First-principles data

[r2SCAN] orthorhombic BaCaSi (Pnma), temperature: 300, carriers: electrons, doping: 19: effective polar optical phonon energy = 25 meV, longitudinal modulus used as AMSET input = 60 GPa